With HSE, we obtain for P on O's site in MgO (Fm-3m) (charge +2, spin 1/2, about C2 symmetry, nucleus: Mg with 5 O at 1.93 to 2.18 Å and 1 P at 2.41 Å, 2.41 Å from the atom with the most spin, mean of 2 alike) (remark: this charge is never the stable one) an e²qQ/h for ²⁵Mg of -4.02 MHz, a quadrupolar asymmetry parameter η_Q of 0.39, a N↑ − N↓ in the atom's Voronoi cell of 0.069 electrons, a s-orbital spin population in the atom's PAW sphere of 0.004 electrons, a net p-electron spin within the atom's projector augmented-wave sphere of 0.009 electrons and an atomic d spin population ρ_d (PAW sphere) of 0.006 electrons.